{"formula": "Sc2GeI2", "sg": "R-3m, rhombohedral", "xc": "strained cells' stresses (r2SCAN+rVV10)", "longitudinal modulus used as AMSET input [GPa]": 56}
{"formula": "Ta7W5", "sg": "P4/mmm, tetragonal", "xc": "r2SCAN", "volume [Å3/atom]": 17.0}
{"formula": "RaCaMgAs2", "sg": "Cmc21", "xc": "TASK", "calculated energy difference ΔEg between the smallest direct and fundamental band gaps in TASK [eV]": 0.11}
{"formula": "V", "sg": "Im-3m, cubic", "case": "(1 0 0) surface", "experiment": "V (Im-3m): work function 4.44 eV (contact potential)", "xc": "r2SCAN", "work function [eV]": 3.73}